C (Fd-3m), Be on C's site next to O on C's site, net spin 1 μB at charge +1 and 0 μB at charge 0 / DD-r2SCAN / ε(+/0) − Ev 0.52 eV / Ec − ε(+/0) 5.06 eV
h-boron nitride, vacancy–Al complex (V_N–Al_B), at the measured lattice, charge 0, spin 1/2, about C2 symmetry, nucleus: N with 3 B at 1.43 to 1.47 Å, 1.43 Å from the atom with the most spin, mean of 2 alike / HSE06 / smallest-magnitude principal value of the ¹⁴N hyperfine tensor 12.9 MHz / ¹⁴N principal hyperfine coupling constant (middle by magnitude) 14.2 MHz / largest-magnitude principal value of the ¹⁴N hyperfine tensor 20.5 MHz / core-polarization contribution to the ¹⁴N isotropic hyperfine coupling constant -1.14 MHz
Pd4 cluster on Ir(111), best structure from the search, no reaction with the substrate / RPBE (remark: the same calculation in r2SCAN+rVV10 missed its lab check; this method wrongly makes the bulk metal magnetic) / formation energy per atom relative to the bulk metal 0.03 eV
4H-silicon carbide, Cl–As complex (Cl_C–As_Si), 4H polytype, charge -1, C1 but nearly Cs symmetry, atom: the defect's Cl, with 3 Si as neighbours / RPBE at r2SCAN's lattice / ωE (stiffest axis, all other atoms clamped) 310 cm^-1
antipolar orthorhombic (Pbca) HfO2 with Sr on 3.12% of the cation sites and W on 3.12% of the cation sites, stress-free, one quasi-random Hf30SrWO64 cell / HSE06 on r2SCAN+rVV10 geometries (remark: not checked against measurements) / relative energy (polar Pca2_1 phase = 0) -13.3 meV per formula unit
gallium phosphide (GaP), H–N complex (H_i–N_P), charge 0, spin 1/2, about C3v symmetry, nucleus: Ga with 4 P at 2.35 to 2.36 Å, 3.7 Å from the atom with the most spin, mean of 3 alike / HSE06 (remark: the isotropic part lacks core polarization) / Fermi contact term for ⁶⁹Ga 114 MHz / b(⁶⁹Ga) (axial hf term, A∥ = a + 2b) 5.19 MHz
gaseous InMe2I, name: iododimethylindium / binary-encounter-Bethe (BEB) theory on G0W0 levels//ωB97X-D3(BJ) (remark: this method missed its lab check) / peak value of the total electron ionisation cross-section Q_ion 16.7 Å²
Si-N bond scission by aqueous H3PO4 in SiF3-NHSiF3 (a model cluster for Si3N4), plus 3 explicit H2O, etchant conc. 1 M, proceeding associatively / r2SCAN-D4/SMD//B3LYP-D4 (remark: this method missed its lab check) / ΔGRC relative to isolated reactants (T = 25 °C) 18.5 kJ mol⁻¹ / ΔG(separated reactants → TS1) for Si-O formation with 2 H transfers at 25 °C 20.5 kJ mol⁻¹ / free energy of intermediate 1 (adduct) at 25 °C with respect to the separated reactants -23.1 kJ mol⁻¹ / ΔG_TS2 relative to the free reactants (Si-O bond forming, T = 25 °C) 14.3 kJ mol⁻¹ / relative free energy at 25 °C of the adduct formed as the second intermediate, with the sum of the isolated reactants set to zero 5.3 kJ mol⁻¹ / ΔG(TS3, H transfer) vs. separated reactants at 25 °C 14.8 kJ mol⁻¹
amorphous ternary oxide containing indium and zinc in a mole ratio of 1 to 5, O atom (bonded to 4 Zn; 3.56 Å from the defect) at an O vacancy (charge 0; the missing O was bonded to 1 In and 3 Zn; nearest metals Zn at 1.5 Å, Zn at 2.0 Å, Zn at 2.4 Å, In at 2.5 Å and Zn at 3.1 Å) / r²SCAN (remark: such values missed their lab check; a learned potential made the glass) / C_Q (e²qQ/h) of ¹⁷O -1.60 MHz / EFG asymmetry parameter η 0.80
clean AlN(10-10), surface Al atom (bonded to 4 N, and to W of the adsorbate; 1.1 Å below the adsorbate-free surface's top heavy atom) beside reacted W(NtBu)2(NMe2)2 (split into C10H24N3W (on Al and N) and C2H6N (on Al)), at a coverage of 0.59/nm² / r2SCAN ΔSCF on r2SCAN+rVV10 geometries (remark: its lab check passed, but had no case like this; its calibration, in a metal, may not carry over; other products may be lower) / binding energy Eb of the aluminum 2p3/2 level with respect to the vacuum level of the surface without adsorbates (calibrated to one measured line) 77.68 eV
OH-terminated α-cristobalite SiO2(101) with 4.9 single Si-OH groups per nm², band of the bend of OH bonded to Si (mixed with the Si-O stretch of OH bonded to Si; motion of the slab's own bonds; the lower in wavenumber of 2 such; 4 modes per cell) at the reacting site after the step O-MoOCl3* + H2O → O-MoOCl2(OH)* + HCl (earlier: MoOCl4 binds at O-H and loses Cl as HCl), cell area 1.6 nm² / GGA-PBEsol (remark: not checked against measurements; the product may have lower forms) / IR intensity per cell with the field normal to the surface 280 km/mol
surface reaction CH3OH_ads → CH3O_ads + H_ads on Ru(0001) with 2.9 × 10¹⁴ cm⁻² of preadsorbed CH2CHCH2, surface cell area 1.02 nm² / optB88-vdW//rev-vdW-DF2 (remark: not checked against measurements) / reaction energy with each species adsorbed separately -0.61 eV
lone Zn adatom at a square-microfaceted A step on Pd(111) / r2SCAN+rVV10 (remark: the slab's magnetism may be an artefact) / step attachment energy at the ascending step edge, relative to the terrace (negative if bound to the step) -0.829 eV
O interstitial diffusion within the plane of the Σ3 (111)[1-10] symmetric tilt GB in CsCl-type RhAl / RPBE (remark: not checked against measurements) / migration barrier in the easiest direction minus the bulk's, plus the segregation energy -1.00 eV
the reaction ZrF4(g) + 8 SiH3Cl(g) → ZrSi2(s) + 4 SiCl2(g) + 2 SiF2(g) + 12 H2(g) / optB88-vdW//rev-vdW-DF2 (remark: this method missed its lab check, putting depositions too far uphill) / electronic energy change of the reaction, ΔE 7.47 eV / ΔG at 200 °C with each gas at 1 bar 1.69 eV / ΔG at 300 °C with each gas at 1 bar 0.62 eV / ΔG at 400 °C with each gas at 1 bar -0.47 eV
gaseous BeCl2 in the saturated vapor over solid BeCl2, framework structure, space group I41/acd, 16 formula units per primitive cell / r2SCAN+rVV10//rev-vdW-DF2 (remark: the same calculation in rev-vdW-DF2 missed its lab check on differences between like compounds; melting and decomposition are ignored) / mole fraction at T(P_vap = 1 Torr) 0.73
Ni2Si (Pnma), Nb on Si's site / r²SCAN / Bader charge on Nb 1.25 e / Nb magnetic moment 0 Bohr magnetons / relaxation volume ΔV_rel 7.8 Å3 / closest Nb-Ni contact 2.42 Å / closest Nb-Si contact 2.97 Å
hexagonal lanthanum oxide (P-3m1), substitutional C on the O site (C_O), net magnetization 1 μB (q = +3), 2 μB (q = +2), metastable geometry for q = +2 / r²SCAN (remark: one charge is never the lowest (negative U)) / configuration-coordinate difference ΔQ between the q = +3 and q = +2 equilibrium geometries 4.68 amu^½ Å / largest atom displacement on changing charge state, +3/+2 0.36 Å
lone Ti ad-atom on Pt(100) / RPBE (remark: the same calculation in r2SCAN+rVV10 missed its lab check on metal adatoms; the adatom is metastable, as it's lower once it enters or rearranges the surface) / atomic adsorption energy with respect to the isolated atom (negative means binding) -7.252 eV
otherwise clean InN(10-10), reaction Al(CH3)2* + H* → AlCH3* + CH4(g) (elimination from an adsorbed fragment; the group's CH3 leaves with the other site's H) at two bonded surface atoms (In-H and N-Al(CH3)2), 1.61 nm² cell / transition-state theory on r2SCAN+rVV10 (remark: not checked against measurements; the surface rearranged as it relaxed) / log k (base 10, s⁻¹) relative to the beginning of the reaction pathway, T = 400 °C 2.2 / log k (base 10, s⁻¹) relative to the beginning of the reaction pathway, T = 550 °C 4.2 / log k (base 10, s⁻¹) relative to the beginning of the reaction pathway, T = 700 °C 5.7
antipolar orthorhombic (Pbca) ZrO2 with Ba on 6.25% of the cation sites and compensating vacancies on 3.12% of the O sites, clamped to the polar phase's (001) plane at +2% biaxial strain, in its own lowest orientation, one quasi-random Zr30Ba2O62 cell / r2SCAN+rVV10 (remark: not checked against measurements) / energy relative to the polar orthorhombic Pca2_1 film -36.3 meV per formula unit
lone Cl ad-atom on Al(100) / GGA-PBEsol (remark: the same calculation in r2SCAN+rVV10 missed its lab check on barriers) / activation energy for adatom hopping along the easiest direction 0.092 eV
m-hafnium oxide, N–Nb complex (N_i–Nb_Hf), charge +1, spin 1/2, about C1 symmetry, nucleus: O with 3 Hf at 2.05 to 2.08 Å and 1 O at 2.36 Å, 3.17 Å from the atom with the most spin / HSE06 (remark: this charge is never the stable one) / smallest-magnitude principal value of the ¹⁷O hyperfine tensor -3.98 MHz / principal component of A(¹⁷O) with the second-largest magnitude -4.28 MHz / principal component of A(¹⁷O) with the largest absolute value -21.8 MHz / core-polarization contribution to the ¹⁷O isotropic hyperfine coupling constant 4.79 MHz
T-phase (P4mm) BaTiO3 (001) layer between two grounded Pt (001) contacts, 17 cation planes thick, ending in TiO2, fcc Pt strained to fit the film, abrupt single-domain model, with Nb in place of all the outermost cations at its top interface, polarized toward the top interface, reached by spontaneous reversal from the opposite polarity, planes counted from the interface that the polarization points away from / r2SCAN+rVV10 (remark: not checked against measurements) / PDOS of cation plane 13 at the Fermi level 0.00032 per eV per cation / PDOS of cation plane 14 at the Fermi level 1.8e-05 per eV per cation / PDOS of cation plane 15 at the Fermi level 0.0049 per eV per cation / PDOS of cation plane 16 at the Fermi level 0.0010 per eV per cation / PDOS of cation plane 17 at the Fermi level 0.090 per eV per cation